First-principles data

When the HCl adsorption complex on O-terminated TiN(111), with the O overlayer continuing the N sublattice at 1 ML and one third of its atoms bonded to H (molecular adsorption, coverage 1.08 nm⁻²) is calculated with r2SCAN+rVV10 (remark: an idealized termination), the E_def(surface) is 0.08 eV, the adsorbate deformation energy is 0.19 eV, the E_int between the deformed adsorbate and surface is -0.85 eV, the non-local van der Waals contribution to the adsorption energy is -0.13 eV, the ΔZPE of adsorption is 0.03 eV and the highest-frequency harmonic mode of the adsorbate is 1472 cm-1. When a neutral silicon monovacancy (VSi) in orthorhombic TiSi2 in Fddd, no. 70 is calculated with RPBE on r2SCAN geometries (remark: not checked against measurements), the formation energy relative to bulk Si is 2.34 eV. When a shorted capacitor of tetragonal (P4mm) BaTiO3 (001) between RuO2-ended SrRuO3(001) electrodes (21 cation planes thick, ending in BaO, cubic perovskite SrRuO3 strained to fit the film, abrupt single-domain model, planes counted from the interface that the polarization points away from) is calculated with r2SCAN+rVV10 (remark: not checked against measurements), the average Bader charge of the cations in cation plane 7 is 1.56 e, the average Bader charge of the cations in cation plane 8 is 2.30 e, the average Bader charge of the cations in cation plane 9 is 1.56 e, the average Bader charge of the cations in cation plane 10 is 2.30 e, the average Bader charge of the cations in cation plane 11 is 1.56 e and the average Bader charge of the cations in cation plane 12 is 2.30 e. When the product complex of the gas-phase protolysis Ru(EtCp)(dmpd) + N2H4 → Ru(NH2NH)(dmpd) + EtCpH (singlet; EtCpH: 1-ethylcyclopentadiene, dmpd: 2,4-dimethylpentadienyl) is calculated with ωB97M-V//ωB97X-D3(BJ) (remark: not checked against measurements), the relative enthalpy ΔH at 298 K (isolated reactants taken as zero) is 97.7 kJ mol⁻¹.